DFT results

Task: estimate the r²SCAN+DMFT on the frontier bands at 600 K, paramagnetic result for Tm2Cr2O7 (I4_1/a) (bands: r2scan, kelvin: 600) (remark: 4f moments left out).
Answer: long-lived local moment from DMFT on the frontier bands 2 μ_B

Task: estimate the r²SCAN+DMFT on the frontier bands at 600 K, paramagnetic result for LaVO3 (Pnma) (bands: r2scan, kelvin: 600).
Answer: long-lived local moment from DMFT on the frontier bands 2 μ_B